Simulation summary

HgZnTe$_2$ (space group R3m, #160), neutral tellurium-on-zinc antisite defect (TeZn), 28-atom supercell; r²SCANh; calculated widest gap near the Fermi level: 1.250 eV; calculated gap between filled and empty levels: 1.250 eV